Calculated properties

trigonal Sr6PdAg (space group P-31c, #163) by DFT (r2SCAN) -> average Sr Bader charge 0.87 e, average Pd Bader charge -2.76 e, average Ag Bader charge -2.44 e